monoclinic CuAuK$_4$As$_2$ (C2/m), Hg replacing Au, sublattice concentration 1/4; r2SCAN+D3(BJ) (remark: doubtful: the moment doesn't fit the electron count, so bands are partly filled on this k-mesh); total spin magnetic moment of the cell: 0.750 Bohr magnetons; largest local magnetic moment (spin contribution): 0.072 Bohr magnetons
(010)-oriented orthorhombic Bi$_2$SSe$_2$ surface (Pnma), slab thickness = 6.1 Å; HSE12; E$_{vac}$ − E$_{VBM}$: 5.63 eV
La3RhAg2In3 (P-62m); PBEsol; D(E) averaged from about 0.2 eV below to about 0.2 eV above E$_F$: 0.933 states/eV per atom; VRH shear modulus G: 24.73 GPa; VRH-averaged elastic modulus E: 66.63 GPa; C$_{11}$: 96.67 GPa; C$_{12}$: 49.23 GPa; C$_{13}$: 66.91 GPa
orthorhombic InBiS$_3$ (Pnma); PBEsol; cell volume per atom: 23.6 Å³ per atom